Simulation summary

Task: estimate the r2SCAN meta-GGA result for PdSe (P4_2/m).
Answer: density 7.68 g/cm³, energy above competing phases -23 meV/atom, cohesive energy 3.70 eV/atom and states at Fermi level 0.05 per eV per atom
In the lab, it shows a density of 7.8 g/cm³.

Q: What does r2SCAN meta-GGA give for Dy3CS2 (C2/m)?
A: The shear modulus is 76 GPa and the Young's modulus is 184 GPa.

Task: estimate the r2SCAN meta-GGA result for Cu4MnS4 (I-42m) (remark: without scattering by electrons or spins; metallic, and in good metals electrons carry most of the heat; the lattice part leaves out scattering by electrons, so may be too high).
Answer: lattice thermal conductivity along a at 300 K by the Boltzmann equation in r2SCAN 5.68 W/(m K), lattice thermal conductivity along b at 300 K by the Boltzmann equation in r2SCAN 5.68 W/(m K), lattice thermal conductivity along c at 300 K by the Boltzmann equation in r2SCAN 5.18 W/(m K), mean lattice thermal conductivity with one isotope of each element at 300 K by the Boltzmann equation in r2SCAN 5.54 W/(m K) and lattice thermal conductivity in its best direction at 300 K by the Boltzmann equation in r2SCAN 5.68 W/(m K)

Q: What does r2SCAN meta-GGA give for Ta2Co3Si (P6_3/mmc) (remark: the magnetic order is undecided)?
A: The net magnetic moment is 0.07 μB per atom.

Task: estimate the r2SCAN meta-GGA result for La3BiS6 (R-3).
Answer: net magnetic moment 0.00 μB per atom

Q: What does r2SCAN meta-GGA give for Pr2N (P-3m1)?
A: The shear modulus is 18 GPa and the Young's modulus is 48 GPa.

Q: What does r2SCAN meta-GGA give for MgPd2In3 (Cmcm)?
A: The density is 7.76 g/cm³, the energy above competing phases is 18 meV/atom, the cohesive energy is 3.36 eV/atom and the states at Fermi level is 0.22 per eV per atom.

Q: What does linear response in r²SCAN give for Sc4GeS3 (R-3m) (spin-orbit: if heavy)?
A: The electron-phonon coupling λ is 0.51.

Task: estimate the G₀W₀@r²SCAN (with r²SCAN's spin-orbit coupling added) result for BiInTeO6 (P312).
Answer: calculated least direct gap by G0W0 with spin-orbit coupling 3.30 eV and calculated excess of the least direct gap over the band gap by G0W0 with spin-orbit coupling 0.02 eV

Task: estimate the r2SCAN meta-GGA result for RbLiZn3O4 (Cm).
Answer: bulk modulus 94 GPa

Q: What does r2SCAN meta-GGA give for the (10-14) surface of ZnInAsSe (R3m)?
A: The surface energy is 0.63 J/m².

Task: estimate the HSE06 hybrid DFT result for Cu2FeI4 (I-42m) (temperature: 300) (remark: without scattering by spins).
Answer: lattice thermal conductivity in its best direction at 300 K by the Boltzmann equation in HSE06 1.80 W/(m K), mean lattice thermal conductivity with one isotope of each element at 300 K by the Boltzmann equation in HSE06 1.66 W/(m K), lattice thermal conductivity along a at 300 K by the Boltzmann equation in HSE06 1.59 W/(m K), lattice thermal conductivity along b at 300 K by the Boltzmann equation in HSE06 1.59 W/(m K) and lattice thermal conductivity along c at 300 K by the Boltzmann equation in HSE06 1.80 W/(m K)

Task: estimate the a fit to the RPA's screening (on r²SCAN's bands) result for AuInTe2 (C2/c).
Answer: inverse range of the screening 1.18 Å⁻¹

Q: What does r2SCAN meta-GGA give for the (001) surface of Sc4SeS4 (C2/m)?
A: The work function is 3.97 eV.

Task: estimate the r2SCAN meta-GGA result for AgCuAl2Se4 (I-4) (temperature: 300).
Answer: lattice thermal conductivity in its best direction at 300 K by the Boltzmann equation in r2SCAN 1.79 W/(m K), mean lattice thermal conductivity with one isotope of each element at 300 K by the Boltzmann equation in r2SCAN 1.73 W/(m K), share of the heat-carrying phonons' scattering that is by four-phonon collisions at 300 K by the Boltzmann equation in r2SCAN 22.8 %, free path beyond which half of the heat is carried at 300 K by the Boltzmann equation in r2SCAN 55.6 nm, lattice thermal conductivity along a at 300 K by the Boltzmann equation in r2SCAN 1.79 W/(m K) and lattice thermal conductivity along b at 300 K by the Boltzmann equation in r2SCAN 1.79 W/(m K)

Task: estimate the isotropic Eliashberg theory in r²SCAN result for TbCu4Hg (F-43m).
Answer: superconducting temperature by isotropic Eliashberg theory 0.0 K

Task: estimate the r²SCANh result for Sn2Sb2Te4S (P-3m1).
Answer: volume 31.4 Å³ per atom

Q: What does r²SCANh give for CaAl2S4 (Fddd)?
A: The static dielectric constant is 9.2.

Task: estimate the r2SCAN meta-GGA result for VW (Pm-3m).
Answer: volume 14.4 Å³ per atom

Task: estimate the r2SCAN meta-GGA result for Fe6SiB2 (P-62m).
Answer: largest atomic moment 2.77 μB, magnetisation 1.72 T, size of the spin polarisation at Fermi level 32 % and lead of parallel spins over the best other order 145 meV per magnetic atom

Q: What does r²SCAN+rVV10 give for MnP-type PdGe (Pnma)?
A: The shear modulus is 55 GPa and the Young's modulus is 146 GPa.

Q: What does r2SCAN meta-GGA give for YSc3Ni4 (R-3m)?
A: The formation energy is -0.41 eV per atom.

Q: What does r²SCANh give for LuMoO4 (C2/c)?
A: The formation energy is -2.90 eV per atom.

Task: estimate the evGW0 from r²SCAN result for BaY2Se4 (Pnma).
Answer: least direct gap by evGW0 2.98 eV